Simulation summary

At the DD-PBE0 on HSE06 geometries level, the Ta interstitial (Ta_i) in corundum (alumina) (charge +2, spin 1/2, about Ci symmetry, nucleus: O with 4 Al at 1.88 to 2.20 Å and 1 Ta at 2.11 Å, 2.11 Å from the atom with the most spin, mean of 2 alike) (remark: this charge is never the stable one) shows an isotropic ¹⁷O hyperfine coupling a of 0.92 MHz, an axial ¹⁷O hyperfine coupling b (A∥ = a + 2b) of -5.58 MHz and a net spin on the atom (in its Voronoi cell) of 0.055 electrons. At the r²SCAN on HSE06 geometries level, the Nb-vacancy pair (NbZr–VO) in monoclinic zirconia (charge +2, spin 1/2, on the O site with 3 Zr at a mean 2.09 Å, about C1 symmetry, nucleus: O with 1 Nb at 2.12 Å and 3 Zr at 2.16 to 2.30 Å, 2.12 Å from the atom with the most spin) (remark: in a test radical the isotropic part was over 25% off the all-electron value) shows an isotropic ¹⁷O hyperfine coupling a of -12.8 MHz and an axial ¹⁷O hyperfine coupling b (A∥ = a + 2b) of -4.13 MHz. At the DD-PBE0 on HSE06 geometries level, Zr on Hf's site next to interstitial Cu in monoclinic HfO2 [P21/c] (charge 0, spin 1/2, about C1 symmetry, nucleus: O with 1 Cu at 1.95 Å and 3 Hf at 2.11 to 2.17 Å, 4.03 Å from the atom with the most spin) (remark: this charge is never the stable one) shows an isotropic ¹⁷O hyperfine coupling a of -24.3 MHz, an axial ¹⁷O hyperfine coupling b (A∥ = a + 2b) of -9.38 MHz, a quadrupole coupling eQVzz/h of ¹⁷O of -2.00 MHz and a net spin on the atom (in its Voronoi cell) of 0.057 electrons. According to HSE06, the Al-Ge pair (AlLa–GeLa) in hexagonal lanthanum oxide (charge 0, spin 1/2, about C1 symmetry, nucleus: O with 1 Ge at 1.83 Å, 1 Al at 1.86 Å and 2 La at 2.63 to 2.64 Å, 1.83 Å from the atom with the most spin) (remark: this charge is never the stable one) has an isotropic ¹⁷O hyperfine coupling a of -60.6 MHz, an axial ¹⁷O hyperfine coupling b (A∥ = a + 2b) of -12.9 MHz, a quadrupole coupling eQVzz/h of ¹⁷O of -4.97 MHz, a field-gradient asymmetry η of 0.38, a net spin on the atom (in its Voronoi cell) of 0.077 electrons and a net s spin on the atom (in its PAW sphere) of 0.007 electrons.